reaction Rh(acac)(CO)2(g) + Al(CH3)3(g) → RhAl(s) + CH3CCC(CH3)O(g) + C2H2(g) + 3 CO(g) + 4 H2(g), acac: acetylacetonate / rev-vdW-DF2 (remark: this method missed its lab check, putting depositions too far uphill) / electronic energy of reaction: 6.34 eV / Gibbs reaction energy at 200 °C, all gases at 1 bar each: 0.96 eV / Gibbs reaction energy at 300 °C, all gases at 1 bar each: 0.04 eV / Gibbs reaction energy at 400 °C, all gases at 1 bar each: -0.89 eV
wurtzite GaN with Sc on 33.3% of the cation sites, (0001) film at -3% biaxial strain, one quasi-random Ga32Sc16N48 cell, lowest unconstrained path found for polarization reversal in 48 formula units / DFT (r2SCAN) (remark: not checked against measurements) / polarization switching barrier: 86.7 meV per formula unit
amorphous indium zinc oxide (1:3 In:Zn) with one O replaced by N, in place of an O atom that was bonded to four Zn atoms at 1.96, 1.96, 2.00 and 2.05 Å / DFT (r2SCAN) (remark: a learned potential made the glass; not checked against measurements, and a related check on crystals missed; one site in one model) / ΔE for filling V_O with ½N2 (q = 0 → -1, E_F = E_CBM, negative if favorable): -0.03 eV / ΔE for filling V_O with ½N2 (q = +2 → -1, E_F = E_CBM, negative if favorable): 0.44 eV
an isolated pair of neutral Zr and Pd atoms, lowest electronic state found, relative to the separate atoms / scalar-relativistic r²SCAN (remark: not checked against measurements) / interaction energy at a separation of 0.7 Å: 903.6 eV / interaction energy at a separation of 0.8 Å: 535.4 eV / interaction energy at a separation of 0.9 Å: 315.9 eV